crystal, functional, work of separation W_sep [J/m²], shortest distance across the interface [angstrom]
tetragonal MnGa(001) deposited on cubic nickel monoaluminide (110), r2SCAN+rVV10, 3.32, 2.41